{"formula": "α-cristobalite SiO2(101) with 4.9 single silanols per nm²", "case": "band of the O-H stretch of weakly hydrogen-bonded OH bonded to Si (the higher in wavenumber of 2 such; one mode per cell) at the reacting site after the step O-SiMe3* + ZnEt2 → O-ZnEt* + SiMe3Et (earlier: SiMe3(NMe2) binds at O-H and loses NMe2 as HNMe2), 1.6 nm² cell", "xc": "r2SCAN+rVV10", "remark": "not checked against measurements; the product may have lower forms", "IIR per cell (E ⊥ surface) [km/mol]": 87}
{"formula": "pristine Ru(0001) slab", "case": "band of the umbrella of CH3 bonded to C (one mode per cell) at the reacting site before the step Et* + H* → C2H6 (earlier: C2H6 dissociates at a bond to H), in-plane cell area of 1.0 nm²", "xc": "r2SCAN+rVV10", "remark": "not checked against measurements", "IIR per cell (E ⊥ surface) [km/mol]": 0.5}
{"formula": "amorphous InGaZnO4 slab bearing 6.9 OH per square nanometer of surface", "case": "band of the bend of OH bonded to Ga and In (one mode per cell) at the reacting site after the step O-H* + O-SiH2(NHtBu)* → (O)2SiH2* + tBuNH2 (earlier: SiH2(NHtBu)2 binds at O-H and loses NHtBu as tBuNH2), in-plane cell area of 1.2 nm²", "xc": "rev-vdW-DF2", "remark": "not checked against measurements; one small patch, and a learned potential made the glass; the product may have lower forms", "IIR per cell (E ⊥ surface) [km/mol]": 0.0}
{"formula": "β-Si3N4(0001) covered with NH2 (6.0 nm⁻²) and NH (6.0 nm⁻²)", "case": "band of the bend of CH bonded to two C (mixed with the C-C stretch of CH bonded to two C; the highest in wavenumber of 9 such; one mode per cell) at the reacting site after the step N-H* + SiPh(OMe)3 → N-SiPh(OMe)2* + MeOH, in-plane cell area of 1.5 nm²", "xc": "DFT-PBEsol", "remark": "not checked against measurements; the product may have lower forms", "IIR per cell (E ⊥ surface) [km/mol]": 0.6}